DFT results

cubic GaN:Mg (N_Mg = 10^16 cm⁻³, T_growth = 850 °C, anion share = 1); VASP (PBEsol); acceptor ionization energy 0.127 eV